Calculated properties

* CsNdS2 (P63/mmc), -1.5% biaxial strain in the (0001) plane: CHGNet 0.3.0 (machine-learned potential) strain energy 1.753 meV/atom, mean in-plane stress (negative in compression) -0.622 GPa
* NbRuPdCu (Pmmm, no. 47): AM05 density of states within about 0.2 eV of the Fermi energy 0.268 states/eV per atom, average electron speed at the Fermi level 4.473 10⁵ m/s
* Cs2TaOF5 (I4mm, no. 107): MACE-MPA-0 (machine-learned potential) compression modulus 12 GPa
* Zr2Zn2Sn (Cmmm, no. 65): PET-OMat-S (machine-learned potential) formation energy -0.4 eV/atom